formula  case  method  remark  quadrupole coupling C_Q of ¹⁷O [MHz]
amorphous InGaZnO4  O atom (bonded to 1 In, 1 Ga and 1 Zn; 3.69 Å from the defect) at an O vacancy holding two H (charge +2; as one H on metal and a hydroxyl; the missing O was bonded to 3 In and 1 Zn; nearest metals Zn at 1.7 Å, In at 2.2 Å, In at 2.3 Å, In at 2.5 Å and Zn at 3.0 Å)  HSE06 on r²SCAN geometries  such values missed their lab check; a learned potential made the glass  5.84